Crystal, Case, Theory, Remark, Result
amorphous InZnO_x (In/Zn = 1/2), "Zn atom (bonded to 4 O at 1.93 to 2.01 Å), melt-quench model no. 3, without defects", LAK on r2SCAN geometries, such values missed their lab check; a learned potential made the glass, electric quadrupole interaction constant C_Q(⁶⁷Zn) -15.1 MHz
amorphous GaZnO_x (Ga/Zn = 1/2), "Zn atom (bonded to 4 O; to 5 O without the defect; 2.71 Å from the defect) at interstitial H (charge +1; as a hydroxyl; nearest metals Ga at 2.3 Å, Zn at 2.4 Å, Ga at 2.4 Å, Ga at 2.6 Å and Zn at 2.7 Å)", DFT (r2SCAN), such values missed their lab check; a learned potential made the glass, electric quadrupole interaction constant C_Q(⁶⁷Zn) 18.1 MHz; electric field gradient asymmetry parameter 0.76
amorphous InZnO_x (In/Zn = 1/5), "Zn atom (bonded to 4 O; 2.66 Å from the defect) at an O vacancy holding one H (charge -1; as H on metal; the missing O was bonded to 2 In and 2 Zn; nearest metals Zn at 1.8 Å, In at 2.3 Å, In at 2.4 Å, Zn at 2.7 Å and Zn at 3.6 Å)", LAK on r2SCAN geometries, "such values missed their lab check; a learned potential made the glass; it may ionize in a larger cell; metals trap two of the electrons, and in HSE06 such forms are almost never as stable as charge +1; the sign means little, as η is near 1", electric quadrupole interaction constant C_Q(⁶⁷Zn) 28.2 MHz
amorphous Ga-Zn oxide (Ga:Zn = 1:5), "Zn atom (bonded to 4 O at 1.95 to 1.98 Å), defect-free, quenched sample 4", r2SCAN with semicore states, such values missed their lab check; a learned potential made the glass, electric quadrupole interaction constant C_Q(⁶⁷Zn) 14.4 MHz
amorphous InZnO_x (In/Zn = 1/3), "Zn atom (bonded to 4 O at 1.98 to 2.04 Å), melt-quench model no. 6, without defects", LAK on r2SCAN geometries, such values missed their lab check; a learned potential made the glass, electric quadrupole interaction constant C_Q(⁶⁷Zn) 18.0 MHz
amorphous Ga-Zn oxide (Ga:Zn = 1:1), "Zn atom (bonded to 3 O; to 4 O without the defect; 3.03 Å from the defect) at an O vacancy holding one H (charge -1; as H on metal; the missing O was bonded to 2 Ga and 1 Zn; nearest metals Zn at 1.7 Å, Ga at 1.9 Å, Zn at 2.5 Å, Zn at 3.0 Å and Ga at 3.1 Å)", LAK on r2SCAN geometries, such values missed their lab check; a learned potential made the glass; metals trap two of the electrons; includes a lasting rearrangement of the glass, electric quadrupole interaction constant C_Q(⁶⁷Zn) 48.3 MHz